DFT results

At the MACE-MPA-0 (machine-learned potential) level, monoclinic NiBi2SnO6 (Cm) (remark: not the ground state) shows a min. optical phonon freq. at Γ (imag. as negative) of -39.58 1/cm.

According to GFN1-xTB (tight binding), SiGe (P-6m2) (-1.5% biaxial strain in the (10-10) plane, other dimensions held) has a min. optical phonon freq. at Γ (imag. as negative) of 56.48 1/cm.